Formula & Symmetry & Theory & Result \\
\hline
popovite (Cu$_5$O$_2$(AsO$_4$)$_2$) & - & r2SCAN+U & free path beyond which half of the heat is carried at 300 K by the Boltzmann equation in r2SCAN+U 23.6 nm; share of the heat-carrying phonons' scattering that is by four-phonon collisions at 300 K by the Boltzmann equation in r2SCAN+U 21.8 %; share of the lattice thermal conductivity in r2SCAN+U at 300 K that is left in grains of 50 nm 68.6 % \\
Ni$_2$Ge$_3$O$_8$ & C2/m & r2SCAN+U & free path beyond which half of the heat is carried at 300 K by the Boltzmann equation in r2SCAN+U 102.5 nm; share of the heat-carrying phonons' scattering that is by four-phonon collisions at 300 K by the Boltzmann equation in r2SCAN+U 2.9 %; rise in the lattice thermal conductivity in r2SCAN+U at 300 K with one isotope of each element 2.1 % \\
BaSr$_2$Y$_2$Cu$_2$PtO$_{10}$ & Cm & r2SCAN+U & free path beyond which half of the heat is carried at 300 K by the Boltzmann equation in r2SCAN+U 14.9 nm; share of the heat-carrying phonons' scattering that is by four-phonon collisions at 300 K by the Boltzmann equation in r2SCAN+U 12.2 % \\
ZnMnF$_6$ & R-3 & r2SCAN+U & free path beyond which half of the heat is carried at 300 K by the Boltzmann equation in r2SCAN+U 18.4 nm; share of the heat-carrying phonons' scattering that is by four-phonon collisions at 300 K by the Boltzmann equation in r2SCAN+U 12.0 % \\
Ba2NiUO6 & Fm-3m & r2SCAN+U & free path beyond which half of the heat is carried at 300 K by the Boltzmann equation in r2SCAN+U 8.8 nm; share of the heat-carrying phonons' scattering that is by four-phonon collisions at 300 K by the Boltzmann equation in r2SCAN+U 12.8 % \\
Ba3Fe3NbSi2O14 & P321 & r2SCAN+U & free path beyond which half of the heat is carried at 300 K by the Boltzmann equation in r2SCAN+U 22.4 nm; share of the heat-carrying phonons' scattering that is by four-phonon collisions at 300 K by the Boltzmann equation in r2SCAN+U 8.7 % \\
CuTiO$_3$ & P-1 & r2SCAN+U & free path beyond which half of the heat is carried at 300 K by the Boltzmann equation in r2SCAN+U 46.0 nm; share of the heat-carrying phonons' scattering that is by four-phonon collisions at 300 K by the Boltzmann equation in r2SCAN+U 11.3 % \\
Mg$_2$MnF$_6$ & P-31m & r2SCAN+U & free path beyond which half of the heat is carried at 300 K by the Boltzmann equation in r2SCAN+U 21.3 nm; share of the heat-carrying phonons' scattering that is by four-phonon collisions at 300 K by the Boltzmann equation in r2SCAN+U 6.7 % \\
NaNi2IO6 & R3 & r2SCAN+U & free path beyond which half of the heat is carried at 300 K by the Boltzmann equation in r2SCAN+U 48.6 nm; share of the heat-carrying phonons' scattering that is by four-phonon collisions at 300 K by the Boltzmann equation in r2SCAN+U 4.0 % \\
CuCr$_2$O$_4$ & I4$_1$/amd & r2SCAN+U & free path beyond which half of the heat is carried at 300 K by the Boltzmann equation in r2SCAN+U 16.6 nm; share of the heat-carrying phonons' scattering that is by four-phonon collisions at 300 K by the Boltzmann equation in r2SCAN+U 15.2 % \\
MnTaO$_4$ & P-1 & r2SCAN+U & free path beyond which half of the heat is carried at 300 K by the Boltzmann equation in r2SCAN+U 47.6 nm; share of the heat-carrying phonons' scattering that is by four-phonon collisions at 300 K by the Boltzmann equation in r2SCAN+U 4.2 %; share of the lattice thermal conductivity in r2SCAN+U at 300 K that is left in grains of 50 nm 54 % \\
Cd$_6$MnO$_8$ & Fm-3m & r2SCAN+U & free path beyond which half of the heat is carried at 300 K by the Boltzmann equation in r2SCAN+U 54.5 nm; share of the heat-carrying phonons' scattering that is by four-phonon collisions at 300 K by the Boltzmann equation in r2SCAN+U 9.0 % \\
Mn2TiO4 & P4322 & r2SCAN+U & free path beyond which half of the heat is carried at 300 K by the Boltzmann equation in r2SCAN+U 95.5 nm; share of the heat-carrying phonons' scattering that is by four-phonon collisions at 300 K by the Boltzmann equation in r2SCAN+U 6.0 %; share of the lattice thermal conductivity in r2SCAN+U at 300 K that is left in grains of 50 nm 43.4 % \\
CrVO$_3$ & R3c & r2SCAN+U & free path beyond which half of the heat is carried at 300 K by the Boltzmann equation in r2SCAN+U 62.7 nm; share of the heat-carrying phonons' scattering that is by four-phonon collisions at 300 K by the Boltzmann equation in r2SCAN+U 2.0 % \\
NiAsO$_3$ & P1 & r2SCAN+U & free path beyond which half of the heat is carried at 300 K by the Boltzmann equation in r2SCAN+U 41.1 nm; share of the heat-carrying phonons' scattering that is by four-phonon collisions at 300 K by the Boltzmann equation in r2SCAN+U 5.0 %; rise in the lattice thermal conductivity in r2SCAN+U at 300 K with one isotope of each element 0.5 % \\
murdochite-type Ni6MnO8 & Fm-3m & r2SCAN+U & free path beyond which half of the heat is carried at 300 K by the Boltzmann equation in r2SCAN+U 119.3 nm; share of the heat-carrying phonons' scattering that is by four-phonon collisions at 300 K by the Boltzmann equation in r2SCAN+U 5.2 %; share of the lattice thermal conductivity in r2SCAN+U at 300 K that is left in grains of 50 nm 37.4 % \\
CaVO$_2$ & R-3m & r2SCAN+U & free path beyond which half of the heat is carried at 300 K by the Boltzmann equation in r2SCAN+U 50.5 nm; share of the heat-carrying phonons' scattering that is by four-phonon collisions at 300 K by the Boltzmann equation in r2SCAN+U 5.0 %; rise in the lattice thermal conductivity in r2SCAN+U at 300 K with one isotope of each element 2.47 % \\
Mg$_2$MnSbO$_6$ & P1 & r2SCAN+U & free path beyond which half of the heat is carried at 300 K by the Boltzmann equation in r2SCAN+U 57.0 nm; share of the heat-carrying phonons' scattering that is by four-phonon collisions at 300 K by the Boltzmann equation in r2SCAN+U 4.0 % \\
Fe$_2$O(PO$_4$) & C2/c & r2SCAN+U & free path beyond which half of the heat is carried at 300 K by the Boltzmann equation in r2SCAN+U 9.7 nm; share of the heat-carrying phonons' scattering that is by four-phonon collisions at 300 K by the Boltzmann equation in r2SCAN+U 15.3 % \\
CaNb$_4$VO$_{12}$ & P1 & r2SCAN+U & free path beyond which half of the heat is carried at 300 K by the Boltzmann equation in r2SCAN+U 29.2 nm; share of the heat-carrying phonons' scattering that is by four-phonon collisions at 300 K by the Boltzmann equation in r2SCAN+U 7.4 % \\
Li$_5$Ni$_2$O$_2$F$_5$ & I4/mmm & r2SCAN+U & free path beyond which half of the heat is carried at 300 K by the Boltzmann equation in r2SCAN+U 15.9 nm; share of the heat-carrying phonons' scattering that is by four-phonon collisions at 300 K by the Boltzmann equation in r2SCAN+U 16.0 % \\
Cr$_6$O$_{11}$ & P-1 & r2SCAN+U & free path beyond which half of the heat is carried at 300 K by the Boltzmann equation in r2SCAN+U 83.9 nm; share of the heat-carrying phonons' scattering that is by four-phonon collisions at 300 K by the Boltzmann equation in r2SCAN+U 2.0 %; share of the lattice thermal conductivity in r2SCAN+U at 300 K that is left in grains of 50 nm 42.1 % \\
AgCrO4 & P-1 & r2SCAN+U & free path beyond which half of the heat is carried at 300 K by the Boltzmann equation in r2SCAN+U 12.4 nm; share of the heat-carrying phonons' scattering that is by four-phonon collisions at 300 K by the Boltzmann equation in r2SCAN+U 22.2 % \\
Na$_2$Cu$_5$Si$_4$O$_{14}$ & P-1 & r2SCAN+U & free path beyond which half of the heat is carried at 300 K by the Boltzmann equation in r2SCAN+U 47.3 nm; share of the heat-carrying phonons' scattering that is by four-phonon collisions at 300 K by the Boltzmann equation in r2SCAN+U 11.0 % \\
Mg$_4$VO$_5$ & I4/m & r2SCAN+U & free path beyond which half of the heat is carried at 300 K by the Boltzmann equation in r2SCAN+U 71.1 nm; share of the heat-carrying phonons' scattering that is by four-phonon collisions at 300 K by the Boltzmann equation in r2SCAN+U 6.3 % \\
GaMoO$_4$ & I4$_1$md & r2SCAN+U & free path beyond which half of the heat is carried at 300 K by the Boltzmann equation in r2SCAN+U 40.0 nm; share of the heat-carrying phonons' scattering that is by four-phonon collisions at 300 K by the Boltzmann equation in r2SCAN+U 3.9 % \\
MnBO3 & C2/c & r2SCAN+U & free path beyond which half of the heat is carried at 300 K by the Boltzmann equation in r2SCAN+U 22.8 nm; share of the heat-carrying phonons' scattering that is by four-phonon collisions at 300 K by the Boltzmann equation in r2SCAN+U 5.0 % \\
CrP$_2$O$_7$ & P2$_1$ & r2SCAN+U & free path beyond which half of the heat is carried at 300 K by the Boltzmann equation in r2SCAN+U 15.5 nm; share of the heat-carrying phonons' scattering that is by four-phonon collisions at 300 K by the Boltzmann equation in r2SCAN+U 20.6 %; share of the lattice thermal conductivity in r2SCAN+U at 300 K that is left in grains of 50 nm 69.6 % \\
O'3-NaNiO$_2$ & - & r2SCAN+U & free path beyond which half of the heat is carried at 300 K by the Boltzmann equation in r2SCAN+U 18.6 nm; share of the heat-carrying phonons' scattering that is by four-phonon collisions at 300 K by the Boltzmann equation in r2SCAN+U 7.8 % \\
Li2 Mn1 Ni1 O8 Ti2 & C2/m, #12 & r2SCAN+U & free path beyond which half of the heat is carried at 300 K by the Boltzmann equation in r2SCAN+U 24.5 nm; share of the heat-carrying phonons' scattering that is by four-phonon collisions at 300 K by the Boltzmann equation in r2SCAN+U 13.0 %; share of the lattice thermal conductivity in r2SCAN+U at 300 K that is left in grains of 50 nm 62.7 % \\
CuMnO2 & C2/m & r2SCAN+U & free path beyond which half of the heat is carried at 300 K by the Boltzmann equation in r2SCAN+U 72.1 nm; share of the heat-carrying phonons' scattering that is by four-phonon collisions at 300 K by the Boltzmann equation in r2SCAN+U 13.0 %; share of the lattice thermal conductivity in r2SCAN+U at 300 K that is left in grains of 50 nm 43.2 % \\
Na$_4$Ni$_5$O$_{10}$ & P-1 & r2SCAN+U & free path beyond which half of the heat is carried at 300 K by the Boltzmann equation in r2SCAN+U 24.6 nm; share of the heat-carrying phonons' scattering that is by four-phonon collisions at 300 K by the Boltzmann equation in r2SCAN+U 4.1 % \\